Computed values

α-cristobalite SiO2(101) with 4.9 single silanols per nm², surface O atom (bonded to Si, and to Zr of the adsorbate; 0.1 Å below the adsorbate-free surface's top heavy atom) beside reacted Zr(NEtMe)4 (turned into C12H34N4Zr (with H2 from the slab, on O)), coverage 0.61 per nm² by PBEsol ΔSCF on r²SCAN+rVV10 geometries (remark: its lab check passed, but had no case like this; other products may be lower) → O 1s core ionization energy (relative to the vacuum level of the surface with no adsorbate, calibrated using one experimental peak) 536.66 eV, XPS chemical shift of O 1s from the substrate component -1.29 eV